Computed values

crystal	system	method	remark	G(product complex) − G(separated reactants) at 25 °C [kJ/mol]
B–O bond cleavage in BF2-OSi(OH)3 (a borosilicate glass cluster model) by HF in aqueous solution	explicit solvation by 3 further H2O, 1 mol dm⁻³ etchant, by an associative mechanism	ωB97M-V/SMD//B3LYP-D4	this method missed its lab check	-42.1